Computed values

Crystal; Symmetry; System; Functional; Remark; Base-10 logarithm of the number of vacancies per host atom needed to bind half of the oxygen atoms at 100 °C; Base-10 logarithm of the number of vacancies per host atom needed to bind half of the oxygen atoms at 400 °C; Base-10 logarithm of the number of vacancies per host atom needed to bind half of the oxygen atoms at 800 °C
niobium disilicide (NbSi₂); P6₂22, No. 180; V_Nb–O complex; r2SCAN+rVV10 on rescaled r2SCAN geometries; not checked against measurements; -22.5; -12.8; -8.3